Crystal  Case  Functional  Remark  Ionization potential (IP) [eV]
CrSiTe3  sheet, +1% biaxial strain in its plane  HSE06  -  5.51
BiSbTe3  ultrathin sheet, +1.6% in-plane biaxial strain  r²SCAN+rVV10  -  5.36
GeSnSe4  sheet  PBE  -  5.53
Sb2Te3  sheet, -2% biaxial strain in its plane  r²SCAN  -  4.88
Sb6STe8  ultrathin sheet, +1.6% in-plane biaxial strain  PBEsol  -  5.03
GeO  sheet  PBEsol  -  5.61
ordered In0.75Ga0.25Te  ultrathin sheet  PBEsol  doubtful  5.47
ordered Bi2S1.5Te1.5  ultrathin sheet, +2% in-plane uniaxial strain perpendicular to the shortest lattice vector  LDA  doubtful  5.55
ZnCl2  sheet  PBE  -  7.87
Mo2ZrO8  ultrathin sheet, +0.5% in-plane biaxial strain  LAK  -  9.19
BiSbSe2Te  sheet  PBEsol  -  5.59
Ti2Se3S  sheet, +4.5% biaxial strain in its plane  PBE  -  6.26
SnBa3O4  ultrathin sheet, uniaxial Δa/a0 = +2% at fixed transverse dimensions, with a the shortest lattice vector  PW91  doubtful  3.42
ordered W0.5Mo0.5O3  ultrathin sheet, -1.5% in-plane biaxial strain  LAK  doubtful  8.13
InCl3  ultrathin sheet  PBE  -  8.20
TiSeTe  ultrathin sheet  PW91  doubtful  5.33
Al2BN3  ultrathin sheet, -1% in-plane biaxial strain  HSE06@PBE  -  6.19
MoS2  ultrathin sheet, +2.4% in-plane biaxial strain  HSE06@PBE  -  5.93
SnS2  sheet  HSEsol  -  7.37
YSbS3  ultrathin sheet  AM05  -  6.02
Bi2In2SeTe5  sheet  HSE06  doubtful  5.55
WTeSe  ultrathin sheet, +2.25% in-plane biaxial strain  PBE  -  4.91
SnSe2  ultrathin sheet  PBEsol  -  5.98
Mo2S3Se  sheet, +1.2% biaxial strain in its plane  r²SCAN  doubtful  6.06